Computed values

SCAN+rVV10 gives Ti2Mn2Ir2AlGe (P-4m2) a net moment of 0.1 μB per atom.